Computed values

With r2SCAN, we obtain for Cs2K3NpO6 in C2/m, #12 a computed direct band gap of 1.58 eV and a computed band gap with SOC of 1.26 eV.
Calculations on BaSrYSbO6 in F-43m, #216 with HSE06 yield a computed direct band gap of 5.61 eV, a computed band gap with SOC of 5.61 eV and a computed minimum direct band gap with spin-orbit coupling of 5.61 eV.
Calculations on TmPS in Pnma, #62 with HSE06 (remark: 4f levels left out) yield a computed direct band gap of 0.56 eV.
With HSE06, we obtain for C5H6N6 in P2/c, #13 a computed direct band gap of 6.04 eV and a computed band gap with SOC of 6.04 eV.
With HSE06, we obtain for SnAs4Se7 in P-3m1, #164 a computed direct band gap of 0.62 eV, a computed band gap with SOC of 0.44 eV and a computed minimum direct band gap with spin-orbit coupling of 0.56 eV.
With HSE06, we obtain for Sr8Bi5Cl in I-4, #82 a computed direct band gap of 0.90 eV, a computed band gap with SOC of 0.43 eV and a computed minimum direct band gap with spin-orbit coupling of 0.43 eV.
With HSE06, we obtain for AgMg(SO4)2 in C2/m, #12 a computed direct band gap of 1.74 eV.
With HSE06, we obtain for SrIn2SnO6 in R-3, #148 a computed direct band gap of 3.94 eV, a computed band gap with SOC of 3.91 eV and a computed minimum direct band gap with spin-orbit coupling of 3.94 eV.
With HSE06, we obtain for NaYMnBr6 in P-31c, #163 a computed direct band gap of 4.84 eV.
Calculations on NiAlCrO4 in P4_122, #91 with HSE06 yield a computed direct band gap of 5.02 eV.
Calculations on Na3Sc3RhO8 in R-3m, #166 with HSE06 yield a computed direct band gap of 1.72 eV.
Calculations on SrCaSmBiO6 in P-1, #2 with HSE06 (remark: 4f levels left out) yield a computed direct band gap of 3.87 eV, a computed band gap with SOC of 3.63 eV and a computed minimum direct band gap with spin-orbit coupling of 3.88 eV.